gas-phase reaction MoO2(Me-amd)2 → MoO(Me-amd)2 + O, Me-amd: N,N'-dimethylacetamidinato | PBE0-D3(BJ) (remark: not checked against measurements) | bond dissociation energy at 298 K (as an enthalpy) 478.4 kJ/mol | entropy of reaction at 298 K and 1 bar 129 J/(mol K)
clean Ru(0001) surface, reaction [C4H9S]* + Ru(EtCp)(NC4H4) → EtCp* + [C4H9S]Ru(NC4H4) (Ru(EtCp)(NC4H4) = (ethylcyclopentadienyl)(pyrrolyl)ruthenium) at a full inhibitor layer of butanethiol (bound by BuSH → C4H9S* + ½ H2; 5.7 per nm²), 1.57 nm² slab cell, gas phase at 10 Pa | transition-state theory on rev-vdW-DF2//r2SCAN+rVV10 (remark: not checked against measurements; a structure isn't fully relaxed; an inhibitor lifts off the surface, over an unknown barrier; from a constrained structure, not a true saddle; its electronic state is in doubt; the final products' energy is unknown; with estimated vibrations) | log10 of the net rate per site in s⁻¹ at 150 °C, ignoring competing reactions -69.4 | log10 of the net rate per site in s⁻¹ at 250 °C, ignoring competing reactions -56.4 | log10 of the net rate per site in s⁻¹ at 350 °C, ignoring competing reactions -47.5
gas-phase reaction Si(OH) → Si + OH | a collision-limit estimate on ωB97M-V//PBE0-D3(BJ) (remark: not checked against measurements) | upper-bound log10 k(p→∞) at 200 °C, with k in s⁻¹ -38.8 | upper-bound log10 k(p→∞) at 300 °C, with k in s⁻¹ -29.3 | upper-bound log10 k(p→∞) at 400 °C, with k in s⁻¹ -22.5
gaseous HfMe4⁻, doublet, anion of: tetramethylhafnium | ωB97X-D3(BJ) (remark: the ion is at best metastable) | Hirshfeld charge on Hf 0.48 e | Hirshfeld charge q(CH3) of each methyl ligand -0.37 e | Hf Hirshfeld spin population 0.76 | unpaired spin population on each methyl ligand from Hirshfeld analysis 0.06
gas-phase ion-pair formation e⁻ + WF5(OiPr) → WF4(OiPr)⁺ + F⁻ + e⁻ | B2GP-PLYP-D3(BJ)//ωB97X-D3(BJ) (remark: not checked against measurements) | thermodynamic threshold energy at 0 K 9.11 eV
gaseous Zn(NMe2)2, name: bis(dimethylamido)zinc | ωB97M-V//ωB97X-D3(BJ) (remark: not checked against measurements; the ion is at best metastable) | adiabatic EA -0.02 eV | vertical detachment energy of the anion 1.06 eV
amorphous mixed oxide of indium, gallium and zinc in the atomic proportions 1:1:2, Ga atom (bonded to 4 O; 3.84 Å from the defect) at an O vacancy (charge +2; the missing O was bonded to 2 In and 2 Zn; nearest metals Zn at 1.7 Å, In at 2.6 Å, Ga at 3.0 Å, Zn at 3.1 Å and Zn at 3.2 Å) | HSE06 on r2SCAN geometries (remark: such values missed their lab check; a learned potential made the glass; includes a lasting rearrangement of the glass) | gallium-71 quadrupolar coupling C_Q -24.3 MHz
zircon-type ZrSiO4, complex of hydrogen at an interstitial site and a vacant oxygen site (H_i–Va_O), charge -1, C1 symmetry, local vibrational mode: the 2nd highest of 2 | HSE06 at r2SCAN's lattice (remark: may lie within the host's longitudinal optical band) | harmonic frequency ω 1125 cm^-1